Calculated properties

Crystal	Symmetry	Case	Theory	Remark	Result
PtSeTe	P3m1	neutral Te vacancy (site 4 of 4), 36-atom cell	r²SCAN+SOC	-	density of states N(E) averaged over approximately EF ± 0.4 eV 0.346 states/eV per atom
AgBiSn	F4̄3m	Hg incorporated on the Ag sublattice (HgAg), 1 out of 8	TM	-	density of states N(E) averaged over approximately EF ± 0.4 eV 0.400 states/eV per atom
Au7Zn	Fm-3m	Ag substituting for Zn, 1 in 4	WC	-	density of states N(E) averaged over approximately EF ± 0.4 eV 0.299 states/eV per atom
BiPt₂Sb	P6̄m2	neutral Sb monovacancy (VSb), 32 atoms per supercell	PBEsol	-	density of states N(E) averaged over approximately EF ± 0.4 eV 0.487 states/eV per atom
BaVO2H	P4/mmm	neutral Ba vacancy, 30-atom cell	rMS-RPBEl	-	density of states N(E) averaged over approximately EF ± 0.4 eV 0.305 states/eV per atom; spin polarization near the Fermi level 99.77 %; total magnetization of the cell 10 Bohr magnetons; largest local magnetic moment (spin contribution) 1.660 Bohr magnetons
Cu₆PdZn	P6̄m2	Sn incorporated on the Zn sublattice (SnZn), 1 out of 6	HISS	-	density of states N(E) averaged over approximately EF ± 0.4 eV 0.223 states/eV per atom
AuCo₂S₄	I4₁/amd	-	AM05	-	density of states N(E) averaged over approximately EF ± 0.4 eV 0.455 states/eV per atom
CuMnZn₆	P4/mmm	neutral Cu monovacancy (VCu), 32 atoms per supercell	PBEsol	-	density of states N(E) averaged over approximately EF ± 0.4 eV 0.385 states/eV per atom; spin polarization near the Fermi level -25.51 %; total magnetization of the cell 11.96 Bohr magnetons; largest local magnetic moment (spin contribution) 3.031 Bohr magnetons
Hf₄NiSn	P4/mcc	Bi incorporated on the Sn sublattice (BiSn), 1 out of 4	rev-vdW-DF2	-	density of states N(E) averaged over approximately EF ± 0.4 eV 1.046 states/eV per atom
U2Co3Si	P63/mmc	Ni substituting for Co, 16.7% Ni	r²SCAN	-	density of states N(E) averaged over approximately EF ± 0.4 eV 0.937 states/eV per atom; spin polarization near the Fermi level 19.48 %
HfTe₆TiZr	P3m1	neutral interstitial Zr (Zrᵢ), 36 atoms per supercell	optB88-vdW	-	density of states N(E) averaged over approximately EF ± 0.4 eV 0.482 states/eV per atom
Mg4Ta3TiN8	R-3m	-	r²SCAN+D3(BJ)	-	density of states N(E) averaged over approximately EF ± 0.4 eV 0.266 states/eV per atom
La₆P₂S₃Si	C2/m	neutral P-on-S antisite (PS) (site 1 of 2), 36 atoms per supercell	r²SCAN	-	density of states N(E) averaged over approximately EF ± 0.4 eV 0.301 states/eV per atom
Hf10In3Sb3	P-62m	neutral O interstitial, 32-atom cell	HSE06	-	density of states N(E) averaged over approximately EF ± 0.4 eV 0.442 states/eV per atom
CoMn₂Sn	F4̄3m	Ni incorporated on the Mn sublattice (NiMn) (next to 4 Co and 4 Mn), 1 out of 16	HSE06	-	density of states N(E) averaged over approximately EF ± 0.4 eV 0.247 states/eV per atom; spin polarization near the Fermi level 2.73 %; total magnetization of the cell 68.97 Bohr magnetons; largest local magnetic moment (spin contribution) 3.932 Bohr magnetons
Li2RhGa	F-43m	neutral Li vacancy (next to 4 Ga and 4 Li), 32-atom cell	SCAN+rVV10	doubtful: the cell isn't fully relaxed	density of states N(E) averaged over approximately EF ± 0.4 eV 0.309 states/eV per atom
AlPd₂	Pnma	Mo incorporated on the Pd sublattice (MoPd) (site 2 of 2), 6.25% Mo doping	MS-B86bl	-	density of states N(E) averaged over approximately EF ± 0.4 eV 0.429 states/eV per atom
Nb6CuAsP	P-6	-	PBEsol	-	density of states N(E) averaged over approximately EF ± 0.4 eV 0.777 states/eV per atom; highest Γ-point phonon frequency of the simulation cell 380.1 cm⁻¹
Ba2Au4ZnGe3	P-4m2	-	r²SCAN	-	density of states N(E) averaged over approximately EF ± 0.4 eV 0.410 states/eV per atom
HfPt5Al	P4/mmm	Pd substituting for Pt (11-fold site), 1 in 20	TASK	-	density of states N(E) averaged over approximately EF ± 0.4 eV 0.302 states/eV per atom
AgAu₄In	C2	-	PBEsol	-	density of states N(E) averaged over approximately EF ± 0.4 eV 0.307 states/eV per atom; enthalpy of mixing ΔH_mix from the R32 end members Ag₅In and Au₅In -28.38 meV atom⁻¹
F₄FeMn₃Se₄	P3m1	-	TM	-	density of states N(E) averaged over approximately EF ± 0.4 eV 0.545 states/eV per atom; spin polarization near the Fermi level 23.07 %; largest local magnetic moment (spin contribution) 3.875 Bohr magnetons
D03 AlFe₃	-	Ag incorporated on the Al sublattice (AgAl), 12.5% Ag doping	r²SCAN	-	density of states N(E) averaged over approximately EF ± 0.4 eV 0.704 states/eV per atom; spin polarization near the Fermi level -56.85 %; total magnetization of the cell 61.5 Bohr magnetons; largest local magnetic moment (spin contribution) 2.768 Bohr magnetons
B₂CoMn	Pmc2₁	neutral B monovacancy (VB) (site 1 of 2), 32 atoms per supercell	PBEsol	-	density of states N(E) averaged over approximately EF ± 0.4 eV 0.749 states/eV per atom; spin polarization near the Fermi level -30.00 %; total magnetization of the cell 17.82 Bohr magnetons; largest local magnetic moment (spin contribution) 2.121 Bohr magnetons